Simulation summary

1. aqueous [Cd(HSO4)(H2O)5]⁺, octahedral, singlet, ligand bound by 1 sulfuryl O, protonated at sulfuryl O; ligand, in any protonation state: sulfate: ωB97M-V/SMD//B3LYP-D4 with no outer waters Wiberg bond order from cadmium to the ligand's sulfuryl O 0.10, lowest Cd–OH2 Wiberg bond index 0.09, maximum cadmium–water bond order (Wiberg) 0.12